First-principles data

Al2K3As3 (P21/m) / r²SCAN+rVV10 / electron density of states mass 0.37 m_e / effective density of conduction states at 300 K 5.7e+18 per cm³ / distance to the next conduction band 0.09 eV / hole mass 1.2 m_e / hole density of states mass 1.4 m_e / effective density of valence states at 300 K 4.1e+19 per cm³
HgAgKSe2 (C2/m) / r²SCAN+rVV10 / electron density of states mass 0.19 m_e / effective density of conduction states at 300 K 2.2e+18 per cm³ / distance to the next conduction band 1.23 eV / hole mass 0.40 m_e / hole density of states mass 1.3 m_e / effective density of valence states at 300 K 3.7e+19 per cm³
lanthanum fluoride selenide (P63/mmc) / DFT-r2SCAN / electron density of states mass 0.46 m_e / effective density of conduction states at 300 K 7.9e+18 per cm³ / distance to the next conduction band 1.18 eV / hole mass 1.2 m_e / hole density of states mass 2.1 m_e / effective density of valence states at 300 K 7.6e+19 per cm³
RuAcRa2O6 (R-3) / DFT-r2SCAN / electron density of states mass 1.5 m_e / effective density of conduction states at 300 K 4.7e+19 per cm³ / distance to the next conduction band of its spin 0.39 eV / hole mass 3.6 m_e / hole density of states mass 4.3 m_e / effective density of valence states at 300 K 2.2e+20 per cm³
C4H10Cu2I2N2 (C2/c) / r²SCAN+rVV10 / electron density of states mass 0.91 m_e / effective density of conduction states at 300 K 2.2e+19 per cm³ / distance to the next conduction band 0.59 eV / hole mass 3.2 m_e / hole density of states mass 3.0 m_e / effective density of valence states at 300 K 1.3e+20 per cm³
MgMnVP2O8F2 (P1) / r²SCAN+U / electron density of states mass 8.3 m_e / effective density of conduction states at 300 K 6e+20 per cm³ / distance to the next conduction band of its spin 0.89 eV / hole mass 9.8 m_e / hole density of states mass 12 m_e / effective density of valence states at 300 K 1e+21 per cm³
Al2GeTe (I-42d) / r²SCAN+rVV10 / electron density of states mass 0.78 m_e / effective density of conduction states at 300 K 1.7e+19 per cm³ / distance to the next conduction band 0.00 eV / hole mass 0.40 m_e / hole density of states mass 1.4 m_e / effective density of valence states at 300 K 4.2e+19 per cm³
In2BaP2 (P21/c) / r²SCAN+rVV10 / electron density of states mass 1.3 m_e / effective density of conduction states at 300 K 3.6e+19 per cm³ / distance to the next conduction band 0.00 eV / hole mass 0.74 m_e / hole density of states mass 1.8 m_e / effective density of valence states at 300 K 5.9e+19 per cm³
AlNiSm3S7 (P63) / DFT-r2SCAN / electron density of states mass 5.9 m_e / effective density of conduction states at 300 K 3.6e+20 per cm³ / distance to the next conduction band of its spin 0.00 eV / hole mass 2.5 m_e / hole density of states mass 6.6 m_e / effective density of valence states at 300 K 4.3e+20 per cm³
Pb8ZnB6O18 (R-3) / DFT-r2SCAN / electron density of states mass 5.6 m_e / effective density of conduction states at 300 K 3.3e+20 per cm³ / distance to the next conduction band 0.31 eV / hole mass 3.7 m_e / hole density of states mass 3.9 m_e / effective density of valence states at 300 K 2e+20 per cm³
Rb6AuBr3Cl2 (C2/m) / r²SCAN+rVV10 / electron density of states mass 1.7 m_e / effective density of conduction states at 300 K 5.6e+19 per cm³ / distance to the next conduction band 0.30 eV / hole mass 4.3 m_e / hole density of states mass 7.4 m_e / effective density of valence states at 300 K 5.1e+20 per cm³
CaMnP2O8 (P-3) / r²SCAN+U / electron density of states mass 14 m_e / effective density of conduction states at 300 K 1.3e+21 per cm³ / distance to the next conduction band of its spin 0.00 eV / distance to the conduction bottom of the other spin 0.71 eV / hole mass 3.0 m_e / hole density of states mass 3.1 m_e
NiScGaO4 (Imma) / r²SCAN+U / electron density of states mass 0.46 m_e / effective density of conduction states at 300 K 7.9e+18 per cm³ / distance to the next conduction band of its spin 0.60 eV / hole mass 2.0 m_e / hole density of states mass 4.6 m_e / effective density of valence states at 300 K 2.4e+20 per cm³
CeRbTeS (R3m) / r²SCAN+rVV10 / electron density of states mass 20 m_e / effective density of conduction states at 300 K 2.3e+21 per cm³ / distance to the next conduction band of its spin 0.00 eV / hole density of states mass 26 m_e / effective density of valence states at 300 K 3.4e+21 per cm³ / distance to the next valence band of its spin 0.93 eV
Ru3Ba4PoO12 (C2/m) / DFT-r2SCAN / electron density of states mass 6.7 m_e / effective density of conduction states at 300 K 4.4e+20 per cm³ / distance to the next conduction band of its spin 0.00 eV / hole mass 11 m_e / hole density of states mass 12 m_e / effective density of valence states at 300 K 1e+21 per cm³
VHfO4 (I41md) / r²SCAN+U / electron density of states mass 8.6 m_e / effective density of conduction states at 300 K 6.4e+20 per cm³ / distance to the next conduction band of its spin 0.00 eV / distance to the conduction bottom of the other spin 0.78 eV / hole mass 2.0 m_e / hole density of states mass 5.7 m_e